Relaxed structures from a DFT study of interstitial O near the interface of amorphous SiO2 on amorphous InGaZnO4

They can include metastable forms and reference structures, such as a clean host or a free molecule. Learned potentials proposed many of the starting structures, and made any amorphous part.

A periodic cell (Ga20In20O151Si35Zn20, charge +1, net moment 1 μB), relaxed in HSE06:
246
Lattice="11 0 0 0 11 0 0 0 26.3236" pbc="T T T"
O 6.863 4.548 0.001
Si 9.291 10.082 0.077
O 7.599 9.97 0.169
O 4.649 10.305 0.207
O 9.739 0.548 0.411
O 6.692 1.895 0.38
Zn 8.812 2.144 0.533
O 1.539 7.473 0.534
O 4.63 3.762 0.559
Zn 0.439 5.797 0.552
Ga 6.251 0.161 0.71
O 2.118 2.509 0.73
O 1.97 10.422 0.815
In 5.406 5.798 0.925
O 9.541 6.037 1.014
O 6.691 7.435 1.118
O 9.991 9.057 1.154
In 8.658 7.601 1.919
Ga 0.87 8.775 1.879
Zn 3.007 3.868 1.954
O 9.056 3.194 2.141
In 1.812 1.026 2.186
O 1.039 4.751 2.197
O 6.078 10.874 2.49
Zn 4.594 9.465 2.596
O 4.304 5.41 2.67
O 2.592 8.484 2.824
Ga 10.665 3.635 2.852
O 10.857 7.547 3.124
O 5.993 2.883 3.201
O 0.672 10.296 3.186
O 3.447 10.961 3.239
O 0.426 2.053 3.38
O 3.127 2.547 3.436
Zn 7.841 2.487 3.396
Zn 3.596 7.012 3.641
O 8.14 8.627 3.664
Ga 5.561 4.553 3.802
Zn 0.757 5.969 3.828
In 4.964 1.242 3.943
O 7.023 5.681 3.859
Zn 7.334 10.365 3.966
O 5.059 8.241 4.094
Ga 2.23 9.87 4.123
O 8.525 0.91 4.372
O 10.284 4.609 4.455
In 10.658 0.602 4.699
Zn 6.735 7.463 4.701
In 9.881 8.237 4.843
O 2.366 6.211 4.924
Ga 2.549 2.244 5.167
O 5.917 10.866 5.212
O 1.786 0.577 5.409
In 8.381 5.109 5.372
O 4.77 4.695 5.462
O 7.263 3.353 5.577
O 2.667 9.049 5.685
O 4.287 2.01 5.897
O 8.42 7.122 5.929
Zn 4.932 9.284 5.881
O 10.553 9.851 5.857
O 0.155 7.022 6.12
O 1.848 3.638 6.166
Zn 10.895 3.752 6.216
Ga 3.12 5.003 6.239
O 10.253 1.933 6.321
In 8.123 1.652 6.376
Ga 1.91 7.535 6.423
O 7.899 9.806 6.642
Ga 5.598 3.565 6.741
O 6.006 7.796 6.828
O 9.462 4.812 7.231
In 2.067 10.528 7.267
O 3.103 6.455 7.401
O 8.272 10.76 7.438
Ga 4.569 0.971 7.54
O 4.239 10.156 7.55
O 6.195 1.852 7.58
Ga 10.178 6.508 7.61
O 6.531 4.924 7.737
Ga 7.545 8.222 7.742
Zn 10.496 9.419 7.776
O 3.981 3.994 7.909
Zn 5.138 6.525 8.026
O 2.833 1.319 8.139
O 1.476 8.587 8.077
O 9.302 7.981 8.331
Zn 10.486 1.663 8.351
O 8.578 2.297 8.415
O 0.395 10.967 8.499
Ga 2.504 3.043 8.588
Ga 7.947 4.071 8.634
O 0.664 3.208 8.845
O 0.499 6.022 8.815
O 6.958 9.037 9.348
Ga 6.796 1.492 9.397
In 2.279 7.029 9.431
O 4.347 7.638 9.495
O 5.085 0.671 9.649
In 4.856 9.591 9.621
Ga 10.824 4.585 9.757
O 6.7 3.28 9.947
Zn 4.97 4.222 9.934
O 8.991 4.93 9.902
Zn 1.028 9.793 10.183
O 3.285 3.029 10.328
O 3.439 5.613 10.593
O 6.232 5.949 10.585
O 7.729 0.678 10.734
O 2.94 10.126 10.73
In 8.356 9.633 10.785
O 10.307 10.358 10.853
In 3.297 1.111 11.055
O 1.394 8.029 11.116
Ga 7.935 5.78 11.262
O 9.82 2.509 11.433
O 0.562 4.947 11.392
Ga 4.771 6.715 11.37
Zn 2.415 4.274 11.563
O 8.991 7.224 11.659
In 7.788 2.573 11.834
Ga 10.627 0.896 11.871
O 1.355 1.528 11.98
O 4.775 8.46 12.082
O 5.768 2.387 12.315
In 0.168 6.887 12.383
O 7.685 4.544 12.609
Zn 10.559 3.839 12.682
O 7.574 9.461 12.698
In 2.752 8.881 12.796
O 3.673 1.085 13.128
O 4.583 5.664 13.103
O 9.973 0.015 13.419
O 2.222 6.827 13.396
O 2.479 4.138 13.491
Zn 8.531 7.908 13.489
Ga 5.795 9.175 13.541
Si 5.195 1.5 13.567
O 5.997 0.088 13.724
Zn 7.971 0.129 13.731
O 10.251 5.498 13.683
O 10.413 8.364 13.694
O 1.397 10.089 13.772
In 6.034 4.225 13.913
Si 3.141 5.586 13.934
In 1.946 2.025 14.005
O 8.273 2.035 13.997
O 10.89 2.629 14.146
Si 10.863 9.844 14.165
O 6.766 7.811 14.437
O 4.13 9.185 14.541
O 5.226 2.541 14.77
Si 9.498 2.497 14.983
Si 9.786 5.422 15.231
O 9.116 3.98 15.523
O 6.375 5.355 15.515
O 3.431 5.631 15.515
O 8.707 6.615 15.492
Si 7.069 6.754 15.661
O 10.364 9.983 15.712
O 2.155 1.982 15.969
O 0.085 5.621 16.147
Si 4.09 9.665 16.111
O 9.745 1.499 16.219
O 5.405 10.572 16.322
O 2.773 10.49 16.513
O 7.913 10.739 16.529
Si 9.52 10.966 16.679
Si 3.623 5.101 17.04
Si 2.501 0.975 17.145
O 4.418 3.717 17.06
O 6.686 7.416 17.075
O 4.242 8.427 17.118
Si 6.528 0.167 17.295
O 6.331 1.766 17.432
O 2.131 4.949 17.668
Si 0.607 5.482 17.655
Si 5.291 7.483 17.899
O 3.809 1.398 18.016
Si 4.976 2.512 17.954
O 4.506 6.084 17.98
O 1.294 0.909 18.211
O 9.971 10.717 18.195
O 0.547 6.97 18.295
O 10.622 4.505 18.491
O 6.461 10.526 18.779
Si 10.957 0.681 19.05
O 10.104 2.034 19.278
O 5.745 8.063 19.349
O 5.34 3.094 19.425
O 2.569 8.077 19.622
Si 1.118 7.366 19.738
Si 10.358 3.541 19.757
Si 5.845 9.586 19.931
O 4.311 9.928 20.336
O 0.32 0.024 20.467
O 3.119 4.047 20.458
O 0.137 8.395 20.504
O 1.288 6.019 20.601
O 0.659 3.494 20.703
Si 4.695 3.849 20.677
O 9.107 4.065 20.662
O 5.29 5.343 20.895
Si 3.305 8.792 20.878
Si 1.757 4.574 21.113
Si 0.601 9.71 21.34
O 6.673 9.752 21.299
O 2.162 9.536 21.741
O 4.028 7.627 21.754
O 4.94 2.988 22.02
Si 5.003 6.388 22.089
Si 8.805 3.945 22.242
O 7.523 3.016 22.516
O 6.446 6.975 22.471
O 1.902 4.714 22.711
O 10.798 9.828 22.715
O 8.883 8.033 22.826
Si 6.714 10.36 22.812
O 6.049 0.828 22.899
O 8.525 5.401 22.942
Si 6.092 2.426 22.988
O 10.136 3.414 22.988
O 8.296 10.589 23.116
Si 7.858 6.858 23.194
O 4.359 5.542 23.343
Si 9.409 9.466 23.398
Si 2.914 5.037 23.907
O 6.04 9.4 23.907
O 5.764 2.907 24.504
Si 10.541 3.451 24.553
O 0.699 2.36 24.829
O 2.949 3.666 24.791
O 2.375 6.311 24.77
O 7.612 6.89 24.81
O 9.664 9.4 24.985
O 2.813 9.069 25.117
O 2.935 0.897 25.164
O 10.867 4.938 25.158
O 9.104 3.195 25.302
Si 2.206 2.356 25.432
In 6.236 8.399 25.626
In 8.694 5.269 25.666
Si 2.75 7.556 25.736
Si 3.08 10.458 25.945
Si 5.928 3.22 26.074
O 4.308 7.284 26.222

A periodic cell (Ga20In20O151Si35Zn20), relaxed in HSE06:
246
Lattice="11 0 0 0 11 0 0 0 26.3236" pbc="T T T"
O 6.866 4.544 -0.002
O 4.732 10.309 0.04
Si 9.295 10.065 0.096
O 7.606 9.961 0.168
O 9.741 0.536 0.413
O 6.7 1.888 0.399
O 4.636 3.756 0.549
O 1.535 7.482 0.528
Zn 8.823 2.137 0.577
Zn 0.429 5.792 0.581
Ga 6.258 0.15 0.713
O 2.154 2.497 0.716
O 2.095 10.448 0.804
In 5.392 5.792 0.922
O 9.526 6.03 1.011
O 6.665 7.435 1.119
O 9.972 9.034 1.178
In 8.625 7.577 1.921
Ga 0.89 8.712 1.924
Zn 2.989 3.863 1.966
In 1.875 1.002 2.188
O 9.029 3.193 2.179
O 1.031 4.723 2.189
O 6.044 10.781 2.474
O 4.297 5.391 2.664
Zn 4.593 9.384 2.702
O 2.653 8.458 2.842
Ga 10.666 3.597 2.851
O 10.908 7.487 3.111
O 0.709 10.253 3.13
O 5.979 2.836 3.182
O 0.419 1.998 3.312
O 3.481 10.924 3.309
O 3.115 2.519 3.427
Zn 7.835 2.448 3.459
Zn 3.617 6.979 3.721
O 8.142 8.534 3.702
Ga 5.528 4.502 3.795
O 6.994 5.61 3.927
Zn 0.771 5.904 3.884
Zn 7.352 10.276 3.907
In 5.004 1.193 3.981
O 5.104 8.182 4.196
Ga 2.215 9.853 4.156
O 8.526 0.809 4.271
O 10.325 4.519 4.48
In 10.626 0.59 4.644
In 9.925 8.182 4.823
O 2.377 6.151 4.933
Zn 6.792 7.381 4.869
Ga 2.56 2.207 5.168
O 6.038 10.841 5.245
O 1.757 0.554 5.375
In 8.376 4.919 5.361
O 4.74 4.606 5.455
O 7.263 3.145 5.583
O 2.667 9.009 5.701
O 10.661 9.815 5.762
O 4.28 1.929 5.889
O 8.595 6.923 5.876
Zn 4.909 9.279 5.917
O 0.17 7.035 6.136
O 1.848 3.57 6.21
O 10.117 1.825 6.307
Zn 10.87 3.616 6.267
Ga 3.116 4.987 6.272
In 7.944 1.281 6.386
Ga 1.877 7.553 6.537
Ga 5.601 3.499 6.722
O 6.124 7.902 6.881
O 8.196 10.355 7.14
O 9.439 4.696 7.245
In 1.984 10.503 7.25
O 2.947 6.366 7.455
Ga 9.995 6.501 7.465
Ga 4.494 0.966 7.614
O 6.129 1.801 7.622
Zn 10.045 9.995 7.605
O 4.226 10.153 7.573
O 6.58 4.878 7.659
Ga 7.339 8.903 7.796
O 3.981 3.902 7.898
O 2.744 1.295 8.1
O 1.608 8.642 8.183
Zn 10.387 1.723 8.38
O 8.478 2.181 8.425
Zn 5.675 6.587 8.373
O 8.819 7.747 8.356
O 0.357 0.066 8.474
Ga 2.407 3.023 8.493
Ga 7.945 3.984 8.587
O 0.584 3.287 8.761
O 0.307 6.178 8.792
O 9.571 8.73 9.112
In 2.276 6.973 9.409
Ga 6.714 1.482 9.455
O 4.35 7.631 9.487
O 6.77 9.323 9.48
O 4.96 0.741 9.707
Ga 10.781 4.684 9.693
In 4.684 9.629 9.717
Zn 4.818 4.096 9.828
O 6.608 3.309 9.923
O 8.94 4.833 9.91
Zn 0.892 9.646 10.012
O 3.131 3.01 10.268
O 6.312 6.157 10.412
O 3.498 5.556 10.569
O 7.686 0.747 10.815
In 8.415 9.72 10.761
O 2.845 10.141 10.784
O 10.379 10.446 10.921
In 3.193 1.131 11.081
O 1.405 7.988 11.098
Ga 7.946 5.816 11.193
O 0.556 4.979 11.337
Ga 4.79 6.737 11.304
O 9.817 2.531 11.461
Zn 2.381 4.276 11.541
O 9.03 7.188 11.687
In 7.783 2.66 11.812
Ga 10.659 0.945 11.925
O 1.348 1.659 12.059
O 4.758 8.484 12.051
O 5.757 2.468 12.346
In 0.143 6.904 12.36
O 7.605 4.624 12.558
Zn 10.604 3.849 12.659
In 2.713 8.911 12.746
O 7.584 9.477 12.662
O 3.662 1.125 13.139
O 4.597 5.72 13.07
O 2.219 6.865 13.399
O 9.971 0.06 13.469
O 2.499 4.182 13.473
Zn 8.525 7.929 13.459
Ga 5.793 9.205 13.493
Zn 7.968 0.181 13.631
Si 5.186 1.534 13.566
O 5.998 0.122 13.682
O 10.278 5.491 13.682
O 10.408 8.392 13.693
O 1.393 10.111 13.783
In 6.002 4.242 13.894
Si 3.157 5.636 13.905
O 8.266 2.085 13.986
In 1.969 2.103 14.056
O 10.895 2.676 14.178
Si 10.86 9.866 14.176
O 6.754 7.84 14.411
O 4.133 9.226 14.511
O 5.205 2.555 14.789
Si 9.489 2.526 14.981
Si 9.782 5.437 15.217
O 9.103 4.006 15.537
O 6.365 5.377 15.493
O 3.453 5.646 15.492
O 8.7 6.634 15.457
Si 7.063 6.777 15.624
O 10.384 9.995 15.735
O 2.144 2.038 16.023
Si 4.099 9.704 16.075
O 9.73 1.521 16.219
O 0.067 5.65 16.154
O 5.412 10.614 16.299
O 2.788 10.534 16.498
O 7.922 10.745 16.545
Si 9.525 10.985 16.677
Si 3.631 5.129 17.02
O 6.689 7.437 17.046
O 4.429 3.748 17.077
O 4.251 8.468 17.09
Si 2.513 1.001 17.165
Si 6.535 0.193 17.28
O 6.348 1.795 17.424
O 2.136 4.976 17.645
Si 0.611 5.505 17.649
Si 5.295 7.517 17.867
O 3.828 1.42 18.028
Si 4.995 2.535 17.953
O 4.5 6.124 17.96
O 1.321 0.905 18.249
O 9.977 10.745 18.198
O 0.563 6.993 18.294
O 10.637 4.53 18.505
O 6.451 10.559 18.767
Si 10.965 0.693 19.062
O 10.123 2.054 19.287
O 5.75 8.089 19.322
O 5.367 3.102 19.429
O 2.59 8.106 19.616
Si 1.146 7.381 19.732
Si 10.369 3.562 19.766
Si 5.861 9.605 19.916
O 4.335 9.948 20.353
O 0.303 0.028 20.485
O 3.129 4.02 20.456
O 0.161 8.396 20.512
O 1.336 6.028 20.58
O 0.666 3.513 20.716
Si 4.709 3.844 20.68
O 9.12 4.083 20.678
O 5.28 5.347 20.891
Si 3.325 8.811 20.879
Si 1.78 4.581 21.108
Si 0.613 9.715 21.349
O 6.717 9.762 21.269
O 2.179 9.557 21.738
O 4.042 7.638 21.75
O 4.959 2.987 22.025
Si 5.014 6.396 22.086
Si 8.817 3.95 22.258
O 6.468 6.964 22.443
O 7.537 3.015 22.518
O 1.922 4.736 22.702
O 10.824 9.807 22.733
O 8.899 8.025 22.84
Si 6.749 10.351 22.791
O 6.076 0.817 22.887
Si 6.11 2.415 22.992
O 10.143 3.414 23.005
O 8.529 5.398 22.975
O 8.33 10.587 23.105
Si 7.858 6.863 23.21
O 4.372 5.559 23.347
Si 9.429 9.457 23.413
Si 2.923 5.055 23.907
O 6.088 9.359 23.857
O 5.784 2.884 24.511
Si 10.549 3.448 24.573
O 0.717 2.366 24.829
O 2.96 3.682 24.781
O 2.371 6.328 24.758
O 7.592 6.896 24.819
O 9.679 9.393 24.998
O 2.96 0.914 25.106
O 2.815 9.075 25.086
O 10.871 4.94 25.166
O 9.121 3.182 25.329
Si 2.23 2.361 25.422
In 6.2 8.429 25.633
In 8.69 5.266 25.658
Si 2.744 7.572 25.728
Si 3.135 10.475 25.888
Si 5.939 3.209 26.083
O 4.298 7.288 26.214

A periodic cell (Ga20In20O151Si35Zn20, charge -1, net moment 1 μB), relaxed in HSE06:
246
Lattice="11 0 0 0 11 0 0 0 26.3236" pbc="T T T"
O 6.889 4.575 -0.001
O 4.778 10.35 0.032
Si 9.318 10.091 0.084
O 7.629 9.988 0.158
O 9.755 0.569 0.367
O 6.73 1.924 0.405
O 1.578 7.518 0.543
Zn 8.862 2.171 0.629
O 4.662 3.793 0.568
Zn 0.471 5.826 0.614
Ga 6.297 0.185 0.728
O 2.201 2.528 0.742
O 2.145 10.483 0.813
In 5.436 5.824 0.949
O 9.569 6.072 1.031
O 6.73 7.452 1.13
O 10.005 9.076 1.171
Ga 0.942 8.759 1.949
Zn 3.034 3.906 2.007
In 8.69 7.617 1.968
In 1.94 1.036 2.214
O 9.085 3.24 2.207
O 1.087 4.774 2.217
O 6.108 10.822 2.487
O 4.367 5.429 2.699
Zn 4.669 9.439 2.776
Ga 10.716 3.651 2.897
O 2.68 8.499 2.874
O 10.932 7.543 3.127
O 0.774 10.324 3.119
O 6.039 2.897 3.205
O 0.492 2.056 3.329
O 3.533 10.966 3.326
Zn 7.902 2.531 3.534
O 3.194 2.566 3.462
Zn 3.664 7.023 3.732
O 8.196 8.572 3.742
Ga 5.607 4.56 3.843
Zn 0.799 5.967 3.934
In 5.059 1.251 4.003
O 7.075 5.662 4.011
Zn 7.426 10.332 3.955
O 5.157 8.199 4.209
Ga 2.252 9.901 4.192
O 8.613 0.857 4.257
O 10.363 4.594 4.506
In 10.702 0.645 4.663
O 2.437 6.192 4.948
Zn 6.846 7.443 4.925
In 9.969 8.238 4.874
Ga 2.646 2.273 5.209
O 6.05 10.866 5.225
O 1.86 0.617 5.403
O 4.826 4.646 5.504
In 8.412 4.979 5.504
O 7.356 3.151 5.582
O 2.761 9.04 5.716
O 10.911 9.83 5.704
O 4.358 1.985 5.953
O 8.646 7.005 5.983
Zn 4.976 9.322 5.951
O 1.943 3.636 6.239
O 0.209 7.052 6.157
O 10.236 1.931 6.278
Zn 10.963 3.747 6.301
Ga 3.208 5.047 6.306
In 8.054 1.308 6.409
Ga 1.917 7.586 6.515
Ga 5.667 3.478 6.764
O 8.405 10.316 6.788
O 6.24 8.015 6.892
O 9.539 4.775 7.313
In 2.09 10.551 7.26
O 2.95 6.408 7.478
O 6.726 4.825 7.649
Ga 9.996 6.681 7.562
Zn 10.177 9.884 7.552
O 4.259 10.209 7.595
Ga 4.587 1.014 7.71
O 6.252 1.759 7.652
Ga 7.554 8.99 7.725
O 4.103 3.953 7.96
O 2.827 1.354 8.224
O 1.624 8.68 8.175
Zn 10.551 1.751 8.301
O 9.24 8.28 8.342
O 0.414 0.05 8.425
O 8.627 2.058 8.436
Zn 5.904 6.6 8.398
Ga 2.523 3.123 8.55
Ga 8.026 3.853 8.614
O 0.687 3.346 8.758
O 0.283 6.266 8.879
O 6.99 9.961 9.247
In 2.267 7.057 9.408
O 4.526 7.642 9.472
Ga 6.915 1.182 9.553
O 7.461 7.262 9.582
Ga 10.799 4.703 9.694
In 4.796 9.632 9.687
O 5.035 0.734 9.772
O 6.766 3.103 9.888
O 8.953 4.781 9.931
Zn 5.031 3.996 9.956
Zn 0.966 9.702 10
O 3.248 3.099 10.336
O 6.028 5.697 10.569
O 3.252 5.752 10.647
In 8.465 9.116 10.639
O 2.894 10.116 10.71
O 10.214 10.25 10.654
In 3.179 1.132 10.961
O 7.851 0.796 11.103
Ga 7.893 5.869 11.062
O 1.367 8.075 11.146
O 0.558 4.968 11.338
Ga 4.673 6.704 11.338
O 9.886 2.575 11.369
Ga 10.435 0.834 11.617
Zn 2.419 4.318 11.601
O 9.074 7.198 11.667
In 7.841 2.824 11.79
O 1.232 1.344 11.859
O 4.718 8.455 12.05
O 5.73 2.559 12.306
In 0.194 6.853 12.378
O 7.476 9.291 12.488
O 7.609 4.757 12.559
Zn 10.78 3.759 12.672
In 2.684 8.938 12.724
Zn 7.867 0.203 13.041
O 3.631 1.138 13.026
O 4.506 5.725 13.104
O 9.892 10.981 13.241
O 5.948 0.111 13.524
Si 5.157 1.554 13.485
O 2.357 4.249 13.498
O 2.168 6.945 13.464
Zn 8.511 7.909 13.494
Ga 5.764 9.194 13.463
O 10.319 5.434 13.664
O 10.415 8.378 13.665
In 5.944 4.249 13.836
O 1.333 10.22 13.819
In 1.736 1.489 13.938
O 8.233 2.047 13.866
Si 3.058 5.651 13.933
Si 10.759 9.888 14.088
O 10.871 2.527 14.151
O 6.736 7.917 14.498
O 4.075 9.257 14.482
O 5.223 2.516 14.751
Si 9.418 2.461 14.89
Si 9.759 5.381 15.166
O 9.067 3.955 15.445
O 6.307 5.386 15.443
O 8.673 6.593 15.367
O 3.38 5.7 15.522
Si 7.041 6.759 15.617
O 10.261 10.038 15.629
O 2.156 1.847 15.854
Si 4.083 9.671 16.062
O 9.594 1.514 16.187
O 10.994 5.598 16.172
O 5.348 10.649 16.259
O 2.752 10.41 16.585
O 7.849 10.681 16.627
Si 9.431 10.981 16.64
O 4.38 3.75 17.039
Si 3.583 5.134 17.018
O 4.335 8.415 17.027
Si 2.488 0.941 17.108
O 6.739 7.319 17.105
Si 6.461 0.198 17.271
O 6.308 1.803 17.409
O 2.095 4.952 17.664
Si 0.562 5.457 17.653
Si 4.944 2.536 17.91
Si 5.32 7.463 17.871
O 3.783 1.417 17.972
O 4.465 6.104 17.985
O 9.984 10.724 18.131
O 1.285 0.96 18.186
O 0.498 6.946 18.302
O 10.614 4.473 18.526
O 6.323 10.582 18.766
Si 10.954 0.668 19.01
O 10.096 2.005 19.316
O 5.732 8.081 19.324
O 5.303 3.092 19.4
O 2.534 8.056 19.613
Si 1.087 7.337 19.735
Si 10.359 3.511 19.791
Si 5.796 9.602 19.913
O 4.265 9.911 20.352
O 0.338 10.972 20.408
O 3.115 4.027 20.502
O 0.104 8.355 20.514
O 1.276 5.994 20.598
O 0.66 3.47 20.741
Si 4.698 3.833 20.674
O 9.117 4.042 20.706
O 5.295 5.328 20.878
Si 3.277 8.757 20.874
Si 1.751 4.563 21.14
Si 0.582 9.682 21.322
O 6.654 9.783 21.264
O 4.024 7.597 21.732
O 2.132 9.483 21.75
O 4.982 2.977 22.014
Si 5.017 6.374 22.074
Si 8.822 3.939 22.289
O 6.464 6.956 22.439
O 7.552 2.993 22.562
O 1.899 4.746 22.732
O 10.78 9.843 22.692
O 8.889 8.028 22.831
Si 6.714 10.348 22.795
O 6.049 0.817 22.928
Si 6.109 2.416 23.015
O 10.155 3.429 23.042
O 8.527 5.401 22.968
O 8.296 10.585 23.093
Si 7.854 6.862 23.209
O 4.374 5.54 23.331
Si 9.406 9.466 23.4
Si 2.925 5.074 23.919
O 6.076 9.337 23.855
O 5.778 2.91 24.524
Si 10.572 3.481 24.609
O 2.975 3.711 24.801
O 2.408 6.365 24.762
O 7.603 6.905 24.818
O 0.739 2.397 24.866
O 9.683 9.406 24.981
O 2.988 0.947 25.114
O 2.86 9.105 25.095
O 10.903 4.976 25.186
O 9.149 3.224 25.373
Si 2.256 2.389 25.45
In 8.719 5.306 25.694
Si 2.784 7.604 25.742
In 6.231 8.455 25.657
Si 3.179 10.508 25.898
Si 5.96 3.24 26.096
O 4.337 7.312 26.23

A periodic cell (Ga20In20O151Si35Zn20, charge -1, net moment 1 μB), relaxed in HSE06:
246
Lattice="11 0 0 0 11 0 0 0 26.3236" pbc="T T T"
O 6.898 4.554 -0.001
Si 9.327 10.073 0.093
O 7.641 9.973 0.184
O 9.779 0.548 0.37
O 6.745 1.9 0.422
O 1.566 7.517 0.539
Zn 8.878 2.151 0.608
O 4.671 3.765 0.562
Zn 0.465 5.809 0.608
O 2.187 2.529 0.731
Ga 6.305 0.162 0.757
O 2.228 10.504 0.813
In 5.421 5.803 0.93
O 9.563 6.052 1.006
O 6.714 7.428 1.107
O 10.006 9.045 1.171
In 8.67 7.586 1.941
Zn 2.996 3.902 2.003
Ga 0.902 8.706 1.975
In 1.939 1.017 2.208
O 9.082 3.221 2.19
O 1.062 4.76 2.221
O 6.056 10.777 2.507
O 4.333 5.411 2.676
Zn 4.6 9.408 2.803
Ga 10.711 3.617 2.889
O 2.64 8.467 2.904
O 10.885 7.507 3.135
O 0.754 10.312 3.068
O 6.013 2.852 3.195
O 0.491 2.031 3.347
O 3.17 2.547 3.445
O 3.494 10.932 3.386
Zn 7.877 2.496 3.491
Zn 3.638 6.992 3.746
O 8.149 8.531 3.698
Ga 5.56 4.516 3.811
In 5.034 1.217 4.008
O 7.032 5.604 3.969
Zn 0.741 5.946 3.974
Zn 7.406 10.284 3.981
O 8.586 0.833 4.191
O 5.141 8.173 4.239
Ga 2.173 9.877 4.226
O 10.347 4.52 4.519
In 10.653 0.602 4.642
O 2.411 6.133 4.941
Zn 6.832 7.385 4.909
In 9.892 8.235 4.871
Ga 2.594 2.231 5.179
O 6.068 10.89 5.279
O 1.803 0.588 5.405
In 8.396 4.912 5.438
O 4.78 4.592 5.475
O 7.327 3.102 5.599
O 0.019 9.756 5.616
O 2.762 9.001 5.724
O 4.296 1.932 5.93
O 8.607 6.923 5.899
Zn 4.979 9.281 5.966
O 0.189 7.009 6.113
O 10.134 1.829 6.293
O 1.882 3.567 6.26
Zn 10.887 3.638 6.322
Ga 3.162 4.984 6.297
In 7.955 1.164 6.383
O 8.451 10.081 6.416
Ga 1.896 7.547 6.508
Ga 5.653 3.472 6.735
O 6.244 7.979 6.936
In 2.049 10.492 7.248
O 9.48 4.745 7.307
Zn 10.173 9.765 7.436
O 2.958 6.372 7.452
Ga 9.998 6.623 7.521
O 6.177 1.805 7.633
O 4.268 10.157 7.607
Ga 4.554 0.969 7.665
O 6.631 4.861 7.667
Ga 7.607 8.978 7.71
O 4.017 3.896 7.915
O 2.791 1.261 8.199
O 1.599 8.625 8.175
Zn 10.427 1.65 8.325
O 9.252 8.188 8.257
Zn 5.794 6.677 8.403
O 0.323 10.962 8.382
O 8.542 2.137 8.45
Ga 2.435 3.02 8.483
Ga 7.968 3.932 8.6
O 0.6 3.246 8.758
O 0.328 6.162 8.813
O 7.653 10.62 8.782
In 2.275 6.944 9.397
Ga 6.897 1.291 9.487
O 4.337 7.614 9.489
O 6.784 8.838 9.592
Ga 10.774 4.652 9.67
In 4.715 9.591 9.718
O 5.062 0.66 9.774
Zn 4.884 4.057 9.819
O 6.663 3.201 9.915
O 8.931 4.843 9.922
Zn 0.931 9.64 9.968
O 3.169 3.004 10.268
O 6.279 6.091 10.401
O 3.484 5.543 10.565
In 8.382 9.709 10.718
O 2.836 10.123 10.753
O 10.334 10.39 10.796
In 3.199 1.111 11.025
O 1.395 7.988 11.086
O 7.707 0.774 11.153
Ga 7.942 5.866 11.172
O 0.558 4.97 11.318
Ga 4.762 6.718 11.296
O 9.819 2.57 11.402
Zn 2.388 4.26 11.525
O 9.034 7.255 11.608
Ga 10.598 0.934 11.803
In 7.773 2.799 11.792
O 1.31 1.595 11.985
O 4.726 8.464 12.051
In 0.133 6.898 12.33
O 5.733 2.576 12.39
Zn 10.63 3.841 12.639
O 7.588 4.731 12.581
O 7.516 9.429 12.605
In 2.689 8.907 12.725
O 3.639 1.161 13.092
O 4.561 5.715 13.072
O 9.933 0.057 13.348
Zn 7.897 0.287 13.264
O 2.185 6.864 13.399
Zn 8.503 7.954 13.429
O 2.454 4.173 13.463
Ga 5.775 9.217 13.477
O 5.953 0.144 13.623
Si 5.157 1.566 13.556
O 10.385 8.399 13.649
O 10.265 5.498 13.66
O 1.364 10.128 13.747
O 8.242 2.128 13.939
In 5.964 4.245 13.907
Si 3.116 5.626 13.893
In 1.919 2.05 13.996
Si 10.817 9.89 14.102
O 10.875 2.668 14.156
O 6.74 7.848 14.41
O 4.114 9.241 14.497
O 5.164 2.542 14.816
Si 9.454 2.532 14.943
Si 9.769 5.441 15.195
O 8.691 6.639 15.447
O 9.092 4.013 15.516
O 6.35 5.385 15.497
O 3.421 5.642 15.483
Si 7.054 6.784 15.613
O 10.341 10.03 15.659
O 2.131 2.027 15.97
O 0.051 5.645 16.146
Si 4.09 9.72 16.058
O 9.681 1.535 16.19
O 5.397 10.637 16.281
O 2.773 10.535 16.491
O 7.904 10.726 16.587
Si 9.498 10.995 16.635
Si 3.615 5.138 17.01
O 6.685 7.436 17.045
Si 2.507 1.016 17.129
O 4.43 3.771 17.082
O 4.251 8.486 17.075
Si 6.518 0.205 17.271
O 6.347 1.81 17.415
O 2.123 4.968 17.643
Si 0.597 5.493 17.64
Si 4.992 2.545 17.938
O 4.473 6.146 17.948
Si 5.287 7.529 17.854
O 3.822 1.435 17.993
O 10.008 10.745 18.142
O 1.329 0.946 18.231
O 0.552 6.98 18.29
O 10.632 4.518 18.507
O 6.404 10.586 18.764
Si 10.973 0.689 19.029
O 10.124 2.041 19.291
O 5.737 8.102 19.311
O 5.359 3.09 19.427
O 2.582 8.103 19.606
Si 1.144 7.367 19.724
Si 10.373 3.548 19.769
Si 5.843 9.618 19.909
O 0.315 0 20.442
O 4.318 9.953 20.355
O 3.133 3.991 20.484
O 0.155 8.372 20.512
O 1.353 6.015 20.568
O 0.67 3.508 20.722
Si 4.717 3.833 20.686
O 9.128 4.065 20.688
O 5.274 5.344 20.876
Si 3.319 8.804 20.872
Si 1.785 4.574 21.121
Si 0.609 9.702 21.332
O 6.709 9.774 21.255
O 4.051 7.637 21.735
O 2.17 9.54 21.734
O 4.996 2.991 22.034
Si 5.024 6.396 22.073
Si 8.838 3.946 22.273
O 6.485 6.954 22.417
O 7.568 3 22.543
O 1.926 4.758 22.712
O 10.822 9.817 22.714
O 8.907 8.027 22.827
Si 6.758 10.347 22.784
O 6.083 0.812 22.898
Si 6.134 2.41 23.013
O 10.171 3.428 23.02
O 8.544 5.402 22.964
O 8.34 10.591 23.083
Si 7.866 6.864 23.204
O 4.384 5.57 23.337
Si 9.433 9.458 23.405
O 6.125 9.33 23.838
Si 2.932 5.092 23.915
O 5.811 2.879 24.529
Si 10.586 3.469 24.589
O 2.397 6.382 24.749
O 0.76 2.39 24.835
O 2.982 3.73 24.799
O 7.604 6.897 24.809
O 9.684 9.391 24.987
O 3.021 0.964 25.095
O 2.864 9.113 25.087
O 10.911 4.962 25.173
O 9.162 3.201 25.349
Si 2.271 2.395 25.439
In 8.718 5.284 25.669
Si 2.773 7.614 25.739
In 6.226 8.457 25.652
Si 3.217 10.52 25.874
Si 5.976 3.214 26.103
O 4.323 7.31 26.228
O 4.824 10.342 26.296
